Calculated properties

ferroelectric Pca2_1 Hf₀.₅Zr₀.₅O₂(001) film sandwiched between Au(110) electrodes under short-circuit conditions, 8 cation monolayers, chemically ordered alloy, epitaxially strained fcc Au, ideal abrupt monodomain, nonpolar reference cubic fluorite, at the interface carrying the positive polarization bound charge | r2SCAN+rVV10 (remark: not checked against measurements; the electrode is strained by up to 6.0%; an electrode reconstructed) | distance between the film's outermost cation plane and the first electrode plane 2.57 Å | Δz_buckling (first electrode layer) 0.35 Å | Bader charge per unit area of the electrode half nearer the interface -2.29 e/nm² | mean Bader charge q_Bader of the film's outermost O -1.26 e | height of the film's outermost O atom relative to its last cation plane 0.41 Å
short-circuited TiN(111)/Hf₀.₅Zr₀.₅O₂(001)/TiN(111) capacitor with a polar Pca2_1 film and N-terminated electrodes, 8 cation planes thick, ordered alloy, rock-salt TiN strained to fit the film, abrupt single-domain model, polarization counted from cubic fluorite, with 1/2 O added and 1/2 H added for each outermost cation at its top interface, polarized toward the top interface, at the interface that the polarization points toward | r2SCAN+rVV10 (remark: not checked against measurements; an electrode reconstructed) | distance between the film's outermost cation plane and the first electrode plane 3.59 Å | Δz_buckling (first electrode layer) 0.34 Å | Bader charge per unit area of the electrode half nearer the interface 0.67 e/nm² | mean Bader charge q_Bader of the film's outermost H 0.45 e | mean Bader charge q_Bader of the film's outermost O -1.28 e | height of the film's outermost H atom relative to its last cation plane 3.18 Å
wurtzite Al₀.₇₅Y₀.₂₅N(0001) thin-film capacitor with its top and bottom Mo(110) electrodes shorted together, 8 cation planes thick, ordered alloy with zigzag chains of the rarer cation, bcc Mo strained to fit the film, single domain, at the interface that the polarization points away from | r2SCAN+rVV10 (remark: not checked against measurements; the electrode is strained by up to 5.1%; an interface reacted) | distance between the film's outermost cation plane and the first electrode plane 2.62 Å | Δz_buckling (first electrode layer) 0.52 Å | Bader charge per unit area of the electrode half nearer the interface 3.44 e/nm² | mean Bader charge q_Bader of the film's outermost N -2.04 e | height of the film's outermost N atom relative to its last cation plane 0.86 Å
shorted capacitor of polar (Pca21) Hf0.5Zr0.5O2 (001) on Ti-ended TiN(111) and under Al(111), 8 cation planes thick, ordered alloy, rock-salt TiN and fcc Al strained to fit the film, abrupt single-domain model, polarization counted from cubic fluorite, polarized away from the top interface, at the interface that the polarization points toward | r2SCAN+rVV10 (remark: not checked against measurements; the top electrode is strained by up to 6.9%; an electrode reconstructed; the film became distorted at an interface; the film reconstructed here) | distance between the film's outermost cation plane and the first electrode plane 2.64 Å | Δz_buckling (first electrode layer) 0.19 Å | Bader charge per unit area of the electrode half nearer the interface 5.83 e/nm² | mean Bader charge q_Bader of the film's outermost O -1.42 e | height of the film's outermost O atom relative to its last cation plane 1.55 Å
wurtzite Al₀.₆₇Sc₀.₃₃N(0001) thin-film capacitor with its top and bottom Mo(110) electrodes shorted together, 8 cation planes thick, ordered alloy with zigzag chains of the rarer cation, bcc Mo strained to fit the film, abrupt single-domain model, with Al in place of the metal of the electrode's first plane at its top interface, polarized away from the top interface, at the interface that the polarization points away from | r2SCAN+rVV10 (remark: not checked against measurements; an electrode reconstructed) | distance between the film's outermost cation plane and the first electrode plane 2.55 Å | Δz_buckling (first electrode layer) 0.61 Å | Bader charge per unit area of the electrode half nearer the interface 6.16 e/nm² | mean Bader charge q_Bader of the film's outermost N -2.28 e | height of the film's outermost N atom relative to its last cation plane 0.70 Å
wurtzite Al₀.₆₇Sc₀.₃₃N(0001) thin-film capacitor with its top and bottom Pt(111) electrodes shorted together, 8 cation planes thick, ordered alloy with zigzag chains of the rarer cation, fcc Pt strained to fit the film, single domain, with 1/3 O added for each outermost cation at its top interface, polarized away from the top interface, at the interface that the polarization points toward | r2SCAN+rVV10 (remark: not checked against measurements; an interface reacted) | distance between the film's outermost cation plane and the first electrode plane 2.41 Å | Δz_buckling (first electrode layer) 0.10 Å | Bader charge per unit area of the electrode half nearer the interface -5.38 e/nm² | mean Bader charge q_Bader of the film's outermost N -2.18 e | height of the film's outermost N atom relative to its last cation plane -0.47 Å
a shorted capacitor of wurtzite GaN (0001) between RuO2-ended SrRuO3(001) electrodes, 8 cation planes thick, cubic perovskite SrRuO3 strained to fit the film, single domain, at the interface that the polarization points toward | r2SCAN+rVV10 (remark: not checked against measurements; an electrode reconstructed; an interface reacted) | distance between the film's outermost cation plane and the first electrode plane 2.07 Å | Δz_buckling (first electrode layer) 0.96 Å | Bader charge per unit area of the electrode half nearer the interface -4.57 e/nm² | mean Bader charge q_Bader of the film's outermost N -1.60 e | height of the film's outermost N atom relative to its last cation plane -0.50 Å
a shorted capacitor of tetragonal (P4mm) BaTiO3 (001) between O-ended RuO2(110) electrodes, 11 cation planes thick, ending in BaO, rutile RuO2 strained to fit the film, single domain, polarity named as it started, at the interface that the polarization points away from | r2SCAN+rVV10 (remark: not checked against measurements; the film didn't stay uniform, so its phase and any polarization are only the starting ones; an interface reacted) | distance between the film's outermost cation plane and the first electrode plane 1.97 Å | Δz_buckling (first electrode layer) 0.14 Å | Bader charge per unit area of the electrode half nearer the interface -0.94 e/nm² | mean Bader charge q_Bader of the film's outermost O -1.10 e | height of the film's outermost O atom relative to its last cation plane 1.15 Å